Compound  System  Theory  Remark  Result
neutral Y atom interacting with a neutral In atom in vacuum  lowest electronic state found, spin-unrestricted  scalar-relativistic r²SCAN  -  number of unpaired electrons (n_α − n_β) at r = 0.3 Å 4; number of unpaired electrons (n_α − n_β) at r = 0.35 Å 4; number of unpaired electrons (n_α − n_β) at r = 0.4 Å 2; number of unpaired electrons (n_α − n_β) at r = 0.45 Å 2; number of unpaired electrons (n_α − n_β) at r = 0.5 Å 4; number of unpaired electrons (n_α − n_β) at r = 0.6 Å 4
neutral Ta atom interacting with a neutral Tl atom in vacuum  lowest electronic state found, spin-unrestricted  scalar-relativistic r²SCAN  -  number of unpaired electrons (n_α − n_β) at r = 2 Å 6; number of unpaired electrons (n_α − n_β) at r = 2.2 Å 6; number of unpaired electrons (n_α − n_β) at r = 2.4 Å 6; number of unpaired electrons (n_α − n_β) at r = 2.6 Å 4
an isolated pair of neutral Cr and Ga atoms  lowest electronic state found, spin-unrestricted  scalar-relativistic ωB97M-V  unlike r2SCAN's  number of unpaired electrons (n_α − n_β) at r = 1.6 Å 3
an isolated pair of neutral Br and Te atoms  lowest electronic state found, spin-unrestricted  scalar-relativistic r²SCAN  -  number of unpaired electrons (n_α − n_β) at r = 0.3 Å 3; number of unpaired electrons (n_α − n_β) at r = 0.35 Å 3; number of unpaired electrons (n_α − n_β) at r = 0.4 Å 3; number of unpaired electrons (n_α − n_β) at r = 0.45 Å 3; number of unpaired electrons (n_α − n_β) at r = 0.5 Å 5; number of unpaired electrons (n_α − n_β) at r = 0.6 Å 5
an isolated pair of neutral Ba and Os atoms  lowest electronic state found, spin-unrestricted  scalar-relativistic CCSD(T)  unlike r2SCAN's  number of unpaired electrons (n_α − n_β) at r = 0.8 Å 2
an isolated pair of neutral Sr and Tc atoms  lowest electronic state found, spin-unrestricted  scalar-relativistic LDA  unlike r2SCAN's  number of unpaired electrons (n_α − n_β) at r = 0.35 Å 3
neutral Co atom interacting with a neutral I atom in vacuum  lowest electronic state found, spin-unrestricted  scalar-relativistic r²SCAN  -  number of unpaired electrons (n_α − n_β) at r = 0.3 Å 0.00; number of unpaired electrons (n_α − n_β) at r = 0.4 Å 2; number of unpaired electrons (n_α − n_β) at r = 0.45 Å 0.00; number of unpaired electrons (n_α − n_β) at r = 0.5 Å 0.00; number of unpaired electrons (n_α − n_β) at r = 0.6 Å 0.00; number of unpaired electrons (n_α − n_β) at r = 0.7 Å 0.00
neutral Ti atom interacting with a neutral Cs atom in vacuum  lowest electronic state found, spin-unrestricted  scalar-relativistic Hartree-Fock  unlike r2SCAN's  number of unpaired electrons (n_α − n_β) at r = 0.4 Å 3; number of unpaired electrons (n_α − n_β) at r = 0.7 Å 3; number of unpaired electrons (n_α − n_β) at r = 0.9 Å 3